compound; space group; system; method; remark; result
zinc-blende AlAs; F-43m; P on Al's site; HSE06; -; "distance from the P atom to its nearest neighbour, As (charge -1) 2.40 Å; displacement of the P atom from the lattice site (charge -1) 1.15 Å"
GeAsSe; Pnna; interstitial P atom (P_i); r2SCAN+rVV10; the guest may have taken a host atom's site; "distance from the P atom to its nearest neighbour, As (charge +3) 2.39 Å; distance from the P atom to its nearest neighbour, As (charge +2) 2.35 Å"
ordered In0.75Al0.25As; P-43m; Al-site P (P_Al), alloy with an ordered atomic arrangement; DD-RSH-CAM; -; "distance from the P atom to its nearest neighbour, As (charge +2) 2.36 Å; displacement of the P atom from the lattice site (charge +2) 0.01 Å; distance from the P atom to its nearest neighbour, As (charge 0) 2.36 Å; displacement of the P atom from the lattice site (charge 0) 1.39 Å"
α-As2Te3; C2/m; P on Te's site, on the 4i site with 3 As neighbours at a mean 2.80 Å; DD-RSH-CAM; -; "distance from the P atom to its nearest neighbour, As (charge -1) 2.38 Å; displacement of the P atom from the lattice site (charge -1) 0.28 Å"